compound & case & functional & remark & result \\
\hline
Ge- and Ti-codoped o-Hf0.5Zr0.5O2 (Pca2₁), Ge at 6.25% and Ti at 6.25% of the cation sublattice & fully relaxed (zero stress), one Hf14Zr14Ge2Ti2O64 SQS realization, single ferroelectric domain, Voigt axes 1 ∥ long lattice vector and 3 ∥ P counted from fluorite & DFT-HSE06 & not checked against measurements; the polar phase is strongly distorted & elastic constant C44 75 GPa; elastic constant C55 21 GPa; elastic constant C66 79 GPa \\
gaseous NbI5 & name: niobium pentaiodide & ωB97M-V//ωB97X-D3(BJ) & - & Nb 4d share of the extra electron's orbital in the relaxed anion 68 %; I 5p share of the extra electron's orbital in the relaxed anion 28 %; root-mean-square radius of the extra electron's orbital in the relaxed anion 1.9 Å \\